First-principles data

- solid Fe(tmeda)(hfac)2, molecular crystal, space group C2/c, Z = 2 in the primitive cell: rev-vdW-DF2 mean Fe–O bond distance 2.026 Å, mean Fe–N bond distance 2.246 Å, closest intermolecular F···H contact 2.44 Å, shortest intermolecular F···F distance 2.72 Å, closest intermolecular F···C contact 3.16 Å